formula, symmetry, system, functional, result
Au6InSn, P-6m2, -, mTASK, density of states N(E) averaged over approximately E_F ± 0.2 eV 0.300 states/eV per atom
SiP2O6F2, P-3, +0.75% biaxial strain in the (0001) plane, PBE0, theoretical E_g 9.26 eV
Sr3LaRuZnO8, Amm2, +0.8% biaxial strain in the (100) plane, hybrid DFT (HSE06), largest local spin magnetic moment μ_spin 2.116 Bohr magnetons
Co3GaAl2, I4/mmm, I4/mmm order with 56% unlike pairs, N12, density of states N(E) averaged over approximately E_F ± 0.4 eV 0.542 states/eV per atom; total-energy difference E − E(ordered P4/mmm) 3.056 meV per atom